Calculated properties

1. MoN (molybdenum nitride) (Pnma), Cr diffusing by the vacancy mechanism, Mo-site substitution plus Mo vacancy, b < c < a cell convention, element-rich limits at the elemental phases or spontaneous vacancy onset, ignoring other compounds: r²SCAN (remark: this method missed its lab check; the perfect host can distort, which makes this less sure; diffusion in real samples may be far faster) activation energy of diffusion with equilibrium vacancies (Mo-rich) 3.36 eV, activation energy of diffusion with equilibrium vacancies (N-rich) 2.34 eV
2. Ru-Al compound Ru2Al3 (I4/mmm), W diffusing by the vacancy mechanism, Al-site species + V_Al pair, chemical-potential range cut off by elemental precipitation or spontaneous vacancies, stability against other compounds not imposed: optB86b-vdW on r2SCAN geometries (remark: the same calculation in r2SCAN missed its lab check; diffusion in real samples may be far faster) activation energy of diffusion with equilibrium vacancies (Ru-rich) 3.14 eV, activation energy of diffusion with equilibrium vacancies (Al-rich) 4.25 eV
3. Pd2Si (palladium silicide) (P-62m), Cu diffusing by the vacancy mechanism, Pd-site species + V_Pd pair, chemical-potential range cut off by elemental precipitation or spontaneous vacancies, stability against other compounds not imposed: optB86b-vdW on r2SCAN geometries (remark: the same calculation in r2SCAN missed its lab check; diffusion in real samples may be far faster) activation energy of diffusion with equilibrium vacancies (Pd-rich) 2.47 eV, activation energy of diffusion with equilibrium vacancies (Si-rich) 1.46 eV
4. ZrSi2 (Cmcm), Sb migration by the vacancy mechanism, on Si's site, paired with a vacancy of Si, axes c < a < b, rich limits set by the pure elements or spontaneous vacancies, ignoring other compounds: PBEsol on r2SCAN geometries (remark: the same calculation in r2SCAN missed its lab check; diffusion in real samples may be far faster) activation energy of diffusion with equilibrium vacancies (Zr-rich) 0.75 eV, activation energy of diffusion with equilibrium vacancies (Si-rich) 1.89 eV
5. Sc-Al compound ScAl (Pm-3m), Pt diffusing by the vacancy mechanism, Sc-site species + V_Sc pair, chemical-potential range cut off by elemental precipitation or spontaneous vacancies, stability against other compounds not imposed: PBEsol on r2SCAN geometries (remark: the same calculation in r2SCAN missed its lab check; the whole cell distorts, so it may depend on the cell's size; may not be converged with the cell's size; an upper bound; diffusion in real samples may be far faster) activation energy of diffusion with equilibrium vacancies (Sc-rich) 2.28 eV, activation energy of diffusion with equilibrium vacancies (Al-rich) 1.35 eV
6. Ni-Al compound Ni2Al3 (P-3m1), Zn diffusing by the vacancy mechanism, Al-site species + V_Al pair, chemical-potential range cut off by elemental precipitation or spontaneous vacancies, stability against other compounds not imposed: PBEsol on r2SCAN geometries (remark: the same calculation in r2SCAN missed its lab check; an upper bound; diffusion in real samples may be far faster) activation energy of diffusion with equilibrium vacancies (Ni-rich) 2.74 eV, activation energy of diffusion with equilibrium vacancies (Al-rich) 3.78 eV
7. Ti5Si3 (titanium silicide) (P6_3/mcm), Nb diffusing by the vacancy mechanism, Ti-site species + V_Ti pair, chemical-potential range cut off by elemental precipitation or spontaneous vacancies, stability against other compounds not imposed: optB86b-vdW on r2SCAN geometries (remark: the same calculation in r2SCAN missed its lab check; diffusion in real samples may be far faster) activation energy of diffusion with equilibrium vacancies (Ti-rich) 5.81 eV, activation energy of diffusion with equilibrium vacancies (Si-rich) 4.57 eV
8. NbN (niobium nitride) (P-6m2), Ta diffusing by the vacancy mechanism, Nb-site species + V_Nb pair, chemical-potential range cut off by elemental precipitation or spontaneous vacancies, stability against other compounds not imposed: r²SCAN (remark: this method missed its lab check; diffusion in real samples may be far faster) activation energy of diffusion with equilibrium vacancies (Nb-rich) 6.84 eV, activation energy of diffusion with equilibrium vacancies (N-rich) 4.19 eV